Formula, System, Functional, Remark, Thermochemical threshold E_th(0 K) [eV]
Ti(O)H⁺ + H + 2e⁻ channel in electron ionization of gaseous Ti(O)H₂, -, B2GP-PLYP-D3(BJ)//ωB97X-D3(BJ), not checked against measurements, 10.14
gas-phase dissociative electron attachment e⁻ + HfF3(NMe2) → HfF2(NMe2)⁻ + F, -, ωB97M-V//ωB97X-D3(BJ), not checked against measurements, 6.17
polar dissociation of an isolated NiF₂ molecule to NiF⁺ and F⁻ by electron impact, -, CCSD(T)//ωB97X-D3(BJ), not checked against measurements, 11.11
the gas-phase dissociative ionization e⁻ + SbH2(NMe2) → SbH2⁺ + NMe2 + 2 e⁻, -, PBE0-D3(BJ)//ωB97X-D3(BJ), not checked against measurements, 10.67
gas-phase dissociative electron attachment e⁻ + BH(OiPr) → B(OiPr) + H⁻, -, r2SCAN-D4//ωB97X-D3(BJ), not checked against measurements, 1.94
gas-phase reaction e + MoO₂ClBr → MoOClBr + O⁺ + 2e, -, B2GP-PLYP-D3(BJ)//ωB97X-D3(BJ), not checked against measurements, 20.06
the gas-phase dissociative ionization e⁻ + TiHF3 → TiF3⁺ + H + 2 e⁻, -, r2SCAN-D4//ωB97X-D3(BJ), not checked against measurements, 11.57
gas-phase dissociative electron attachment e⁻ + P(OMe)3 → P(OMe)2⁻ + OCH3, -, CCSD(T)//ωB97X-D3(BJ), not checked against measurements, 3.42
dissociative attachment process e + SiHI₂ → I⁻ + SiHI in the gas phase, -, B2GP-PLYP-D3(BJ)//ωB97X-D3(BJ), not checked against measurements, -0.94
polar dissociation of an isolated SiHFI molecule to SiHF⁺ and I⁻ by electron impact, -, B2GP-PLYP-D3(BJ)//ωB97X-D3(BJ), not checked against measurements, 8.36
gas-phase EI fragmentation pathway RuH(CO)₂ + e⁻ → [RuH(CO)]⁺ + CO + 2e⁻, -, r2SCAN-D4//ωB97X-D3(BJ), not checked against measurements, 10.05
RhOF⁺ + F + 2e⁻ channel in electron ionization of gaseous RhOF₂, -, CCSD(T)//ωB97X-D3(BJ), not checked against measurements; some of this molecule's thresholds have a large triples correction, 13.58
gas-phase dissociative ionization e⁻ + Nb(OMe)2 → Nb(OMe)⁺ + OCH3 + 2 e⁻, -, B2GP-PLYP-D3(BJ)//ωB97X-D3(BJ), not checked against measurements, 11.35
gas-phase ion-pair formation e⁻ + Zr(NHMe)4 → Zr(NHMe)3⁺ + NHMe⁻ + e⁻, -, r2SCAN-D4//ωB97X-D3(BJ), not checked against measurements, 8.77
polar dissociation of an isolated ScCl₂I molecule to ScClI⁺ and Cl⁻ by electron impact, -, ωB97M-V//ωB97X-D3(BJ), not checked against measurements, 8.59
the gas-phase dissociative ionization e⁻ + CF3COMe → CF3⁺ + CH3CO + 2 e⁻, "parent molecule: 1,1,1-trifluoroacetone", B2GP-PLYP-D3(BJ)//ωB97X-D3(BJ), this method's mean absolute error is over its lab check's limit, 12.54
the gas-phase ion-pair formation e⁻ + TaHF2 → TaHF⁺ + F⁻ + e⁻, -, PBE0-D3(BJ)//ωB97X-D3(BJ), not checked against measurements; a ground state's spin is unsure, 11.17
gas-phase dissociative ionization e⁻ + GeH2Ph → GeH2⁺ (as loosely held pieces) + Ph + 2 e⁻, -, PBE0-D3(BJ)//ωB97X-D3(BJ), not checked against measurements, 11.50
gas-phase ion-pair formation e⁻ + Hf(vinyl)Cl3 → HfCl3⁺ + C2H3⁻ + e⁻, -, PBE0-D3(BJ)//ωB97X-D3(BJ), not checked against measurements, 10.88
gas-phase ion-pair formation e⁻ + Zn(iPr) → Zn⁺ + iPr⁻ + e⁻, -, ωB97M-V//ωB97X-D3(BJ), not checked against measurements, 9.99
the gas-phase dissociative ionization e⁻ + Si(OH)3 → Si(OH)2⁺ + OH + 2 e⁻, -, PBE0-D3(BJ)//ωB97X-D3(BJ), not checked against measurements, 12.38
gas-phase dissociative ionization e⁻ + Si(nBu)F2 → SiF2⁺ + nBu + 2 e⁻, -, B2GP-PLYP-D3(BJ)//ωB97X-D3(BJ), not checked against measurements, 12.30
dissociative attachment process e + BBr₃ → Br⁻ + BBr₂ in the gas phase, -, CCSD(T)//ωB97X-D3(BJ), not checked against measurements, 0.93
gas-phase ion-pair formation e⁻ + Ti(SiH3)(OMe)3 → Ti(SiH3)(OMe)2⁺ (rearranged) + OCH3⁻ + e⁻, -, PBE0-D3(BJ)//ωB97X-D3(BJ), not checked against measurements; a ground state's spin is unsure, 9.58